Simulation summary

When AlWO4F [C2/c] is calculated with HSE06, the calculated band-gap energy is 5.96 eV.

When RbNa2BaH5 [C2] is calculated with HSE06, the calculated band-gap energy is 4.15 eV.

When Ba2CuScO4 [P4/mmm] is calculated with HSE06, the calculated band-gap energy is 3.45 eV.

When LiScF4 [I41/a] is calculated with GW (G0W0 from r²SCAN), the calculated band-gap energy is 11.24 eV.

We ran r2SCAN on Ra5Sc4O11 [Pc] (no spin) and found that its calculated band-gap energy is 2.01 eV.

When olivine LiInGeO4 is calculated with HSE06, the calculated band-gap energy is 4.31 eV.

When GaAlS3 [R-3m] is calculated with r²SCAN+D4, the calculated band-gap energy is 2.25 eV.

When Hf5GaGe3 [P6_3/mcm] is calculated with r2SCAN, the calculated band-gap energy is 0.00 eV.

When SrSbF5 [Pbcm] is calculated with r²SCAN+rVV10, the calculated band-gap energy is 5.22 eV.

When YInSe2 [R-3m] is calculated with HSE06, the calculated band-gap energy is 1.25 eV.

When Be7Te5Se2 [P2_1] is calculated with HSE06, the calculated band-gap energy is 3.08 eV.

When K2BeH4 [P2_1/m] is calculated with HSE06, the calculated band-gap energy is 5.75 eV.

We ran r2SCAN on AcIr3B2 [P6/mmm] and found that its calculated band-gap energy is 0.00 eV.

When Na2CdS2 [P-3m1] is calculated with HSE06, the calculated band-gap energy is 2.55 eV.

When Rb2LiYCl6 [I4/m] is calculated with r²SCAN+rVV10, the calculated band-gap energy is 5.57 eV.

When RbBr2F [P-6m2] is calculated with DD-r²SCANH with spin-orbit coupling, the calculated band-gap energy is 4.73 eV.